{"compound": "Nb5Si3", "space_group": "P63/mcm", "system": "neutral Nb vacancy (8-fold site), 32-atom cell", "method": "PBE", "remark": "doubtful: the result may have an error that comes from the set-up or the analysis", "mean outward shift of the defect site's first shell of neighbours [Å]": -0.089}
{"compound": "HfZr", "space_group": "R-3m", "system": "(10-10) surface, 6.3 Å film", "method": "PBE", "work function [eV]": 3.1}